First-principles data

Calculations on C8H9NSe (P-1) (+1.5% biaxial strain in the (001) plane) with HSE06+D3(BJ) yield a computed smallest valence-to-conduction band gap at the same k-point of 2.932 eV.